{"formula": "VZn2Ga", "sg": "No. 123", "xc": "DFT (r2SCAN)", "magnetization M [μ_B/atom]": 0.00}
{"formula": "Zr5SnSb2", "sg": "I4/mcm", "xc": "DFT (r2SCAN)", "d_NN(Sn–Sn) [Å]": 2.84, "d_NN(Zr–Zr) [Å]": 2.84, "NN Zr–Sb separation [Å]": 2.95}
{"formula": "Mg3NiIn", "sg": "No. 51", "xc": "DFT (r2SCAN)", "g(E_F) [per eV per atom]": 0.32}
{"formula": "Cu2AuIn4", "sg": "No. 166", "xc": "DFT (r2SCAN)", "density of states at the Fermi level with spin-orbit coupling [per eV per atom]": 0.34}
{"formula": "YSc4Mg15", "sg": "No. 123", "xc": "DFT (r2SCAN)", "number of electrons in occupied 4d states per Y atom": 3.0, "centre of gravity of the occupied Y 4d states with respect to the Fermi energy [eV]": -1.01, "number of electrons in occupied 3d states per Sc atom": 2.3, "centre of gravity of the occupied Sc 3d states with respect to the Fermi energy [eV]": -0.81}
{"formula": "NbNi2TeSe2", "sg": "P21/m", "xc": "r²SCAN+rVV10", "Bader volume averaged over Ni sites [Å^3]": 12.3, "Bader volume averaged over Nb sites [Å^3]": 13.6, "Bader volume averaged over Te sites [Å^3]": 31.3, "Bader volume averaged over Se sites [Å^3]": 25.7}
{"formula": "Rb4Pa3Si4O17", "sg": "No. 12", "xc": "DFT (r2SCAN)", "atomic volume [Å³ per atom]": 17.7}
{"formula": "PuCuIn5", "sg": "P4/mmm", "xc": "DFT (r2SCAN)", "g(E_F) [per eV per atom]": 0.66}
{"formula": "TlNbV2O8", "sg": "No. 62", "xc": "hybrid DFT (HSE06)", "computed band gap E_g [eV]": 3.62}
{"formula": "TmHg", "sg": "Pm-3m", "xc": "DFT (r2SCAN)", "real dielectric function ε_1(633 nm)": 1.2, "imaginary dielectric function ε_2(633 nm)": 17}
{"formula": "C16H24N2NiO14S2", "sg": "No. 2", "xc": "r²SCAN+rVV10", "NN H–O separation [Å]": 0.97, "NN H–C separation [Å]": 1.08, "NN N–O separation [Å]": 1.24, "NN C–O separation [Å]": 1.26, "d_NN(C–C) [Å]": 1.37, "NN C–S separation [Å]": 1.73}
{"formula": "PrNi2Si2", "sg": "No. 139", "xc": "DFT (r2SCAN)", "modulus of elasticity in shear [GPa]": 73.7, "E [GPa]": 186, "Poisson coefficient": 0.27, "mass density [g/cm³]": 6.59, "hydrostatic bulk modulus [GPa]": 132, "universal anisotropy factor A_U": 0.27}